First-principles data

α-cristobalite SiO$_2$(101) surface with 4.9 Si-H groups per nm², MoCl5 adsorbed, surface cell area 1.63 nm² by r2SCAN+rVV10 -> difference in cell dipole moment, after minus before adsorption (positive if its positive end points outward) -0.10 e Å, ΔE$_{ZPE}$ of adsorption 0.01 eV, harmonic-limit adsorption entropy at 250 °C, 1 bar -169 J/(mol K)